First-principles data

gas-phase ion-pair formation e⁻ + InMe2(OSiMe3) → InMe2⁺ + OSiMe3⁻ + e⁻
functional: B2GP-PLYP-D3(BJ)//ωB97X-D3(BJ)
remark: not checked against measurements
Eth (thermochemical, 0 K): 7.14 eV

dissociative electron ionisation of an isolated SbCl2I molecule into SbClI⁺, atomic chlorine and 2 outgoing electrons
functional: ωB97M-V//ωB97X-D3(BJ)
remark: not checked against measurements
Eth (thermochemical, 0 K): 11.35 eV